Calculated properties

When the (0001) surface of δ-Pd2Al3 in P-3m1 (10.4 Å film) is calculated with DFT-r2SCAN, the density of electronic states g(E) within roughly 0.2 eV on either side of the Fermi level is 0.201 states/eV per atom.
When GeBi2S2Te2 in #166 is calculated with DFT-PBE, the density of electronic states g(E) within roughly 0.2 eV on either side of the Fermi level is 0.055 states/eV per atom.
We ran DFT (LDA) on the (11-20) surface of PbCdSeTe in R3m (8.7 Å film) (remark: doubtful: it includes the strain energy of another functional's geometry) and found that its surface energy per unit area is 0.47 J m⁻².
When the orthorhombic nickel germanide(001) surface (8.6-Å-thick slab) is calculated with DFT-PBEsol, the avg. NN distance rNN is 2.332 Å, the slab thickness d between the centres of the outermost atoms is 7.499 Å and the shortest interatomic contact is 2.320 Å.
We ran HSE03 on GeSn5N8 in #216 and found that its computed widest gap in the density of states around EF is 1.307 eV and its computed highest occupied to lowest unoccupied eigenvalue gap is 1.307 eV.
When In2GaScAl2N6 in Cm is calculated with PET-OMAD-S (machine-learned potential), the atomic volume is 12.7 Å³ per atom.
We ran DFT-PBE on MoTiN2 in #156 and found that its spin polarisation in the vicinity of the Fermi level is -3.72 %.
We ran DFT-PBEsol on Hf3N4 (hafnium(IV) nitride) in #220 and found that its E_f is -1.49 eV per atom.